Compound	Space group	Method	Result
Y₅Pd₄Al	P4/mmm	DFT-r2SCAN	Y 4d projected DOS at the Fermi level (states/eV per Y atom) 0.66; Pd 4d projected DOS at the Fermi level (states/eV per Pd atom) 0.17; Al 3p projected DOS at the Fermi level (states/eV per Al atom) 0.26
U₂PtSi₂	C2/m	DFT-r2SCAN	U 6d projected DOS at the Fermi level (states/eV per U atom) 0.26; U 5f projected DOS at the Fermi level (states/eV per U atom) 1.43; Pt 5d projected DOS at the Fermi level (states/eV per Pt atom) 0.17; Si 3p projected DOS at the Fermi level (states/eV per Si atom) 0.19
YCo3Ni2	P6/mmm	DFT-r2SCAN	Y 4d projected DOS at the Fermi level (states/eV per Y atom) 0.42; Co 3d projected DOS at the Fermi level (states/eV per Co atom) 1.06; Ni 3d projected DOS at the Fermi level (states/eV per Ni atom) 0.62
CaRh₂Si₂	I4/mmm	DFT-r2SCAN	Ca 3d projected DOS at the Fermi level (states/eV per Ca atom) 0.23; Rh 4d projected DOS at the Fermi level (states/eV per Rh atom) 0.25; Si 3p projected DOS at the Fermi level (states/eV per Si atom) 0.22
Ba₃Pt₂Ga₂	Immm	DFT-r2SCAN	Ba 5d projected DOS at the Fermi level (states/eV per Ba atom) 0.56; Pt 5d projected DOS at the Fermi level (states/eV per Pt atom) 0.21; Ga 4s projected DOS at the Fermi level (states/eV per Ga atom) 0.048; Ga 4p projected DOS at the Fermi level (states/eV per Ga atom) 0.65
ZrTiCu4	P4/mmm	DFT-r2SCAN	Zr 4d projected DOS at the Fermi level (states/eV per Zr atom) 0.92; Ti 3d projected DOS at the Fermi level (states/eV per Ti atom) 0.67; Cu 3d projected DOS at the Fermi level (states/eV per Cu atom) 0.061
Sr₂Pd₅Ga₃	Ibam	DFT-r2SCAN	Sr 4d projected DOS at the Fermi level (states/eV per Sr atom) 0.33; Pd 4d projected DOS at the Fermi level (states/eV per Pd atom) 0.21; Ga 4s projected DOS at the Fermi level (states/eV per Ga atom) 0.060; Ga 4p projected DOS at the Fermi level (states/eV per Ga atom) 0.50
Mg₅Ga₅Sn	P6̄m2	DFT-r2SCAN	Ga 4s projected DOS at the Fermi level (states/eV per Ga atom) 0.080; Ga 4p projected DOS at the Fermi level (states/eV per Ga atom) 0.26; Sn 5s projected DOS at the Fermi level (states/eV per Sn atom) 0.019; Sn 5p projected DOS at the Fermi level (states/eV per Sn atom) 0.57
NbBe2	Fd-3m	DFT-r2SCAN	Nb 4d projected DOS at the Fermi level (states/eV per Nb atom) 0.79
SrRuGa₆	P4/mmm	DFT-r2SCAN	Sr 4d projected DOS at the Fermi level (states/eV per Sr atom) 0.27; Ru 4d projected DOS at the Fermi level (states/eV per Ru atom) 0.98; Ga 4s projected DOS at the Fermi level (states/eV per Ga atom) 0.034; Ga 4p projected DOS at the Fermi level (states/eV per Ga atom) 0.27
Cs₂SnAs	Pbcm	r2SCAN+rVV10	Sn 5s projected DOS at the Fermi level (states/eV per Sn atom) 0.029; Sn 5p projected DOS at the Fermi level (states/eV per Sn atom) 0.22; As 4s projected DOS at the Fermi level (states/eV per As atom) 0.001; As 4p projected DOS at the Fermi level (states/eV per As atom) 0.079
CaY₄Pd₅	P4/mmm	DFT-r2SCAN	Ca 3d projected DOS at the Fermi level (states/eV per Ca atom) 0.44; Y 4d projected DOS at the Fermi level (states/eV per Y atom) 0.70; Pd 4d projected DOS at the Fermi level (states/eV per Pd atom) 0.16